Calculated properties

r2SCAN+rVV10, harmonic predicts that MgHgTeSe (R3m, no. 160) has a lowest optical phonon frequency ω<sub>opt</sub>(Γ) in r2SCAN (< 0 if imaginary) of 30 1/cm, a highest q = 0 phonon frequency from the analytic part of the r2SCAN dynamical matrix of 253 1/cm, a lowest wavenumber of the cell-doubling phonons calculated with r2SCAN (negative if imaginary) of 11 1/cm, a largest imaginary phonon frequency (r2SCAN, given as negative, 0 if none) of 0 1/cm, a maximum phonon frequency (r2SCAN) of 273 1/cm and an average phonon frequency ⟨ω⟩ calculated with r2SCAN of 131 1/cm.
r2SCAN, harmonic gives cubic BaSnO3 (Pm-3m) a lowest optical phonon frequency ω<sub>opt</sub>(Γ) in r2SCAN (< 0 if imaginary) of 132 1/cm, a highest q = 0 phonon frequency from the analytic part of the r2SCAN dynamical matrix of 615 1/cm, a lowest wavenumber of the cell-doubling phonons calculated with r2SCAN (negative if imaginary) of 77 1/cm, a largest imaginary phonon frequency (r2SCAN, given as negative, 0 if none) of 0 1/cm, a maximum phonon frequency (r2SCAN) of 754 1/cm and an average phonon frequency ⟨ω⟩ calculated with r2SCAN of 291 1/cm. Experiment gives it a highest zone-centre phonon of 723 cm⁻¹ (cubic perovskite, single crystal, LO3 mode, flux-grown, far-IR spectroscopy).
r2SCAN, harmonic predicts that Zr<sub>3</sub>CuC (Cmcm, no. 63) has a lowest optical phonon frequency ω<sub>opt</sub>(Γ) in r2SCAN (< 0 if imaginary) of 91 1/cm, a highest q = 0 phonon frequency from the analytic part of the r2SCAN dynamical matrix of 544 1/cm, a lowest wavenumber of the cell-doubling phonons calculated with r2SCAN (negative if imaginary) of 52 1/cm, a largest imaginary phonon frequency (r2SCAN, given as negative, 0 if none) of 0 1/cm, a maximum phonon frequency (r2SCAN) of 550 1/cm and an average phonon frequency ⟨ω⟩ calculated with r2SCAN of 232 1/cm.
r2SCAN+rVV10, harmonic gives BiScO<sub>4</sub> (P2/c, no. 13) a lowest optical phonon frequency ω<sub>opt</sub>(Γ) in r2SCAN (< 0 if imaginary) of 117 1/cm, a highest q = 0 phonon frequency from the analytic part of the r2SCAN dynamical matrix of 681 1/cm, a lowest wavenumber of the cell-doubling phonons calculated with r2SCAN (negative if imaginary) of 66 1/cm, a largest imaginary phonon frequency (r2SCAN, given as negative, 0 if none) of 0 1/cm, a maximum phonon frequency (r2SCAN) of 701 1/cm and an average phonon frequency ⟨ω⟩ calculated with r2SCAN of 351 1/cm.